| Crystal | Space group | Theory | Result |
|---|---|---|---|
| NpBi₂Cs₃S₆ | C2/m | r²SCAN+rVV10 shifted to the HSE06 gap | long-wavelength refractive index 2.46; optical permittivity ε_opt 6.05; real refractive index (589 nm) 2.64; birefringence in the long-wavelength limit 0.139; optical anisotropy Δn (589 nm) 0.184; photon energy hν at the 1 per micron onset of direct absorption 2.52 eV |
| VPbKO₅ | C2/c | r²SCAN shifted to the HSE06 gap | long-wavelength refractive index 2.05; optical permittivity ε_opt 4.20; real refractive index (589 nm) 2.14; birefringence in the long-wavelength limit 0.129; optical anisotropy Δn (589 nm) 0.153; constringence 14 |
| AuCa₂N | R3m | r²SCAN shifted to the HSE06 gap | long-wavelength refractive index 3.35; optical permittivity ε_opt 11.3; real refractive index (589 nm) 3.79; birefringence in the long-wavelength limit 0.258; optical anisotropy Δn (589 nm) 0.262; photon energy hν at the 1 per micron onset of direct absorption 1.17 eV |
| CrCsF₃ | I4/mcm | r²SCAN+U shifted to the HSE06 gap | long-wavelength refractive index 1.58; optical permittivity ε_opt 2.49; real refractive index (589 nm) 1.59; birefringence in the long-wavelength limit 0.035; optical anisotropy Δn (589 nm) 0.044; constringence 48 |
| Np₂AgK₃O₉ | P3̄m1 | r²SCAN shifted to the HSE06 gap | long-wavelength refractive index 2.29; optical permittivity ε_opt 5.26; real refractive index (589 nm) 2.50; birefringence in the long-wavelength limit 0.057; optical anisotropy Δn (589 nm) 0.107; photon energy hν at the 1 per micron onset of direct absorption 2.51 eV |
| C₅H₈O₃S₂ | P2₁/c | r²SCAN+rVV10 shifted to the HSE06 gap | long-wavelength refractive index 1.74; optical permittivity ε_opt 3.03; real refractive index (589 nm) 1.78; birefringence in the long-wavelength limit 0.153; optical anisotropy Δn (589 nm) 0.192; constringence 24 |
| VNpCsO₆ | Imma | r²SCAN shifted to the HSE06 gap | long-wavelength refractive index 2.44; optical permittivity ε_opt 5.97; real refractive index (589 nm) 2.71; birefringence in the long-wavelength limit 0.187; optical anisotropy Δn (589 nm) 0.269; photon energy hν at the 1 per micron onset of direct absorption 2.63 eV |
| HgCaSrAs₂ | Cmc2₁ | r²SCAN+rVV10 shifted to the HSE06 gap | long-wavelength refractive index 3.30; optical permittivity ε_opt 10.9; real refractive index (589 nm) 3.86; birefringence in the long-wavelength limit 0.063; optical anisotropy Δn (589 nm) 0.131; photon energy hν at the 1 per micron onset of direct absorption 0.98 eV |
| Sn₂BiNaBr₈ | P2/m | r²SCAN+rVV10 shifted to the HSE06 gap | long-wavelength refractive index 2.27; optical permittivity ε_opt 5.15; real refractive index (589 nm) 2.48; birefringence in the long-wavelength limit 0.052; optical anisotropy Δn (589 nm) 0.140; photon energy hν at the 1 per micron onset of direct absorption 2.76 eV |
| ThCaLi₂Cl₈ | P1̄ | r²SCAN+rVV10 shifted to the HSE06 gap | long-wavelength refractive index 1.69; optical permittivity ε_opt 2.87; real refractive index (589 nm) 1.72; birefringence in the long-wavelength limit 0.040; optical anisotropy Δn (589 nm) 0.044; constringence 42 |
| (H3O)AsF6 | P-1 | r²SCAN+rVV10 shifted to the HSE06 gap | long-wavelength refractive index 1.43; optical permittivity ε_opt 2.05; real refractive index (589 nm) 1.44; birefringence in the long-wavelength limit 0.025; optical anisotropy Δn (589 nm) 0.025; constringence 110 |
| Ga₂SeS₂ | Cc | r²SCAN shifted to the HSE06 gap | long-wavelength refractive index 2.40; optical permittivity ε_opt 5.77; real refractive index (589 nm) 2.53; birefringence in the long-wavelength limit 0.041; optical anisotropy Δn (589 nm) 0.045; constringence 14 |
| KO3 | I4/mcm | r²SCAN shifted to the HSE06 gap | long-wavelength refractive index 1.56; optical permittivity ε_opt 2.44; real refractive index (589 nm) 1.60; birefringence in the long-wavelength limit 0.254; optical anisotropy Δn (589 nm) 0.286; constringence 16 |
| Mo₄V₈Ga₃S₂₄ | P1 | r²SCAN shifted to the HSE06 gap | long-wavelength refractive index 3.29; optical permittivity ε_opt 10.8; real refractive index (589 nm) 3.88; birefringence in the long-wavelength limit 0.078; optical anisotropy Δn (589 nm) 0.412; photon energy hν at the 1 per micron onset of direct absorption 1.27 eV |
| ScCsPo₂ | P6₃/mmc | r²SCAN shifted to the HSE06 gap with spin–orbit coupling | long-wavelength refractive index 3.01; optical permittivity ε_opt 9.09; real refractive index (589 nm) 3.06; birefringence in the long-wavelength limit 0.369; optical anisotropy Δn (589 nm) 0.007; photon energy hν at the 1 per micron onset of direct absorption 1.06 eV |
| AgBSe2 | C2/m | r²SCAN+rVV10 shifted to the HSE06 gap | long-wavelength refractive index 2.42; optical permittivity ε_opt 5.88; real refractive index (589 nm) 2.65; birefringence in the long-wavelength limit 0.362; optical anisotropy Δn (589 nm) 0.490; photon energy hν at the 1 per micron onset of direct absorption 2.46 eV |